Computed values

amorphous InZnO_x (In/Zn = 5/1), In atom (bonded to 5 O; 2.31 Å from the defect) at an O vacancy (charge +2; the missing O was bonded to 3 In and 1 Zn; nearest metals In at 2.2 Å, In at 2.3 Å, Zn at 2.7 Å, In at 2.7 Å and In at 3.4 Å) | DFT (r2SCAN) (remark: such values missed their lab check, which had only other elements; a learned potential made the glass) | C_Q (e²qQ/h) of ¹¹⁵In 123 MHz | quadrupolar asymmetry parameter ηQ 0.66
amorphous InZnO_x (In/Zn = 2/1), In atom (bonded to 5 O; 3.70 Å from the defect) at an O vacancy (charge +2; the missing O was bonded to 3 In and 1 Zn; nearest metals In at 2.3 Å, In at 2.3 Å, In at 2.6 Å, Zn at 2.7 Å and In at 3.3 Å) | DFT (r2SCAN) (remark: such values missed their lab check, which had only other elements; a learned potential made the glass; includes a lasting rearrangement of the glass) | C_Q (e²qQ/h) of ¹¹⁵In 199 MHz | quadrupolar asymmetry parameter ηQ 0.31